First-principles data

According to MEAM (force field), the (110) surface of MnFeNi2 (Pmmm) (4.0 Å film) (remark: not the ground state) has an E_surf of 1.9 J/m2.
According to GGA-PBE, the (11-20) surface plane of InBP2 (R3m, #160) (5.4 Å film) (remark: doubtful: it includes the strain energy of another functional's geometry) has an E_surf of 0.1 J/m2.
At the PET-OMat-S (machine-learned potential) level, the (110) surface of In (I4/mmm) (21.9 Å film) shows an E_surf of 0.3 J/m2. Experimentally, In (I4/mmm) has a mean surface energy of 0.674 J/m² (high temperature, near melting point).
At the GGA-PBEsol level, the (001) surface plane of argutite (germanium dioxide) (5.8 Å film) (remark: doubtful) shows an E_surf of 1.3 J/m2.
According to GGA-PBEsol, the (11-20) surface plane of PbCdSeTe (R3m, #160) (4.3 Å film) has an E_surf of 0.2 J/m2.
At the RPBE level, the (100) surface plane of lithium metagermanate (Cmc2_1, #36) (9.6 Å film) (remark: doubtful: it includes the strain energy of another functional's geometry) shows an E_surf of 0.4 J/m2.
At the optB88-vdW level, the (100) surface of TiCrO4 (Cmmm) (6.4 Å film) (remark: doubtful: it includes the strain energy of another functional's geometry) shows an E_surf of 0.8 J/m2.
At the PET-OMAD-S (machine-learned potential) level, the (100) surface plane of BaClBr (P4/nmm, #129) (9.9 Å film) shows an E_surf of 0.2 J/m2.
According to revPBE, the (10-11) surface plane of rubidium carbonate (P6_3/mcm, #193) (6.1 Å film) (remark: doubtful: it includes the strain energy of another functional's geometry) has an E_surf of 0.1 J/m2.
At the SevenNet-0 (machine-learned potential) level, the (100) surface of SnO2 (P42/nmc) (14.4 Å film) shows an E_surf of 0.8 J/m2.
At the rigid-ion Morse (force field) level, the (100) surface plane of SiGeO4 (P-42_1m, #113) (4.4 Å film) shows an E_surf of 1.2 J/m2.
At the r2SCAN meta-GGA level, the (010) surface plane of sodium nitrite (Imm2, #44) (5.4 Å film) shows an E_surf of 0.4 J/m2.
According to GGA-PBE, the (10-10) surface of Sc2GaN3 (P-3m1) (5.5 Å film) has an E_surf of 1.8 J/m2.
At the GGA-PBE level, the (110) surface of FeAl (Pm-3m) (6.1 Å film) shows an E_surf of 2.0 J/m2.
According to WC, the (100) surface of rutile TiO2 (P42/mnm) (7.0 Å film) has an E_surf of 1.0 J/m2. In the lab, TiO2 (rutile, P42/mnm) shows a mean surface energy of 2.2 J/m² (surface enthalpy).
At the PW91 level, the (11-20) surface plane of wurtzite cadmium sulfide (8.4 Å film) (remark: doubtful: it includes the strain energy of another functional's geometry) shows an E_surf of 0.3 J/m2.
At the GGA-PBEsol level, the (110) surface plane of rock-salt zirconium nitride (Fm-3m, #225) (8.0 Å film) shows an E_surf of 3.0 J/m2.
According to rev-vdW-DF2, the (010) surface plane of Ni2SiGe (Pmc2_1, #26) (11.3 Å film) (remark: doubtful: it includes the strain energy of another functional's geometry) has an E_surf of 2.2 J/m2.
According to MACE-MPA-0 (machine-learned potential), the (110) surface of Fe2CoPd (P4/mmm) (7.6 Å film) has an E_surf of 1.8 J/m2.
At the PBE+D3 level, the (100) surface of BaTe3 (P-421m) (15.8 Å film) (remark: doubtful: it includes the strain energy of another functional's geometry) shows an E_surf of 0.4 J/m2.
At the GGA-PBEsol level, the (010) surface of TaNbAsP (Imm2) (8.5 Å film) shows an E_surf of 2.8 J/m2.
At the SevenNet-l3i5 (machine-learned potential) level, the (110) surface of LiBeIrCu (F-43m) (3.9 Å film) shows an E_surf of 1.2 J/m2.
According to WC, the (0001) surface plane of beta-silicon nitride (5.9 Å film) has an E_surf of 2.9 J/m2. As measured, Si3N4 (phase not stated) has a mean surface energy of 1.8 J/m² (powder, clean, not oxidised).
According to optB86b-vdW, the (010) surface plane of CsK4 (C2/m, #12) (14.7 Å film) (remark: doubtful: it includes the strain energy of another functional's geometry) has an E_surf of 0.1 J/m2.
According to GGA-PBEsol, the (0001) surface of AuAg3 (P63/mmc) (7.0 Å film) has an E_surf of 1.0 J/m2.
At the CHGNet 0.3.0 (machine-learned potential) level, the (001) surface of MgSiO3 (Pnma) (4.8 Å film) shows an E_surf of 0.8 J/m2.
At the GGA-PBE level, the (11-20) surface plane of InAu2Bi (P-6m2, #187) (6.6 Å film) (remark: doubtful: it includes the strain energy of another functional's geometry) shows an E_surf of 0.5 J/m2.
According to GGA-PBEsol, the (100) surface plane of MgGaN (P4/nmm, #129) (7.9 Å film) has an E_surf of 1.5 J/m2.
At the GGA-PBE level, the (0001) surface plane of hcp zinc (12.0 Å film) (remark: doubtful: it includes the strain energy of another functional's geometry) shows an E_surf of 0.3 J/m2. Measurements on the (0001) surface of Zn (P63/mmc) find a surface energy of 0.575 J/m² (hcp, single crystal, (0001) face, cleavage).
According to GGA-PBE, the (100) surface of PdAuCu2Sn2 (I4mm) (4.0 Å film) has an E_surf of 0.8 J/m2.
At the PET-OMAD-S (machine-learned potential) level, the (10-10) surface plane of MoSiC2 (P6_3mc, #186) (8.0 Å film) shows an E_surf of 1.7 J/m2.
According to PET-OMat-S (machine-learned potential), the (110) surface plane of CsCl-type SiRu (Pm-3m, #221) (4.1 Å film) has an E_surf of 1.8 J/m2.